First-principles data

Task: estimate the GW (G0W0 from r2SCAN) result for InLa₅S₈ (No. 82).
Answer: calculated minimum direct band gap 2.27 eV, calculated band-gap energy (incl. SOC) 1.83 eV and calculated lowest direct bandgap including spin-orbit interaction 2.26 eV

Task: estimate the optB86b-vdW result for rocksalt yttrium antimonide (No. 225).
Answer: aggregate Poisson's ratio 0.251, C12 16.1 GPa and C13 16.1 GPa

Q: What does r2SCAN + SOC give for Co₄FeTi₅ (No. 123)?
A: The MAE density is -0.0070 MJ/m³ and the E_MAE is -0.0012 meV per magnetic atom.

Task: estimate the r²SCAN result for Na₂CN₂ (disodium cyanamide) (No. 12) (at 300 K).
Answer: median free path ℓ of the phonons that carry heat 8.0 nm and thermal-conductivity-weighted median phonon lifetime 2.6 ps

Q: What does r2SCAN with HSE06 band edges give for the N self-interstitial (Nᵢ) in Ca₃BN₃ (No. 123)?
A: The (-1/-3) thermodynamic transition level above the valence band edge is 1.03 eV and the (-1/-3) thermodynamic transition level below the conduction band edge is 0.30 eV.

Q: What does r2SCAN with HSE06 band edges give for a Pr-on-Ca substitution (Pr_{Ca}) in Zr₂HfCa₃N₆ (No. 12) (site 2a at 0 0 0) (remark: further charges may be stable; 4f levels left out)?
A: The (+1/0) thermodynamic transition level above the valence band edge is 1.41 eV.

Task: estimate the r²SCAN result for VNaO₂F₂ (No. 4).
Answer: root mean square displacement (RMSD) of O along the crystallographic a axis at 298 K 0.134 Å, O rms displacement from equilibrium along b, ⟨u_b²⟩^(1/2), at 298 K 0.118 Å, r.m.s. amplitude of thermal vibration of O along the c-axis at T = 298 K 0.115 Å, root mean square displacement (RMSD) of F along the crystallographic a axis at 298 K 0.094 Å, F rms displacement from equilibrium along b, ⟨u_b²⟩^(1/2), at 298 K 0.113 Å and r.m.s. amplitude of thermal vibration of F along the c-axis at T = 298 K 0.132 Å

Task: estimate the r²SCAN result for Sn₄Au₄Hf₃ (No. 121).
Answer: zz component of the Au electric-field-gradient tensor in its principal axis system 5.73 ×10²¹ V/m², quadrupole asymmetry parameter for gold 0.33, size of the Au NMR quadrupolar coupling CQ 75.8 MHz and max. NQR freq. (Au) 38.6 MHz